Computed values

SrRu2GeAs (I4mm, tetragonal); LDA; theoretical band gap: 0.0 eV